* W$_2$MoSi$_6$ (C222, no. 21), (001) facet, 13.2 Å thick: SCAN (remark: doubtful: it includes the strain energy of another functional's geometry) surface formation energy 2.22 J/m^2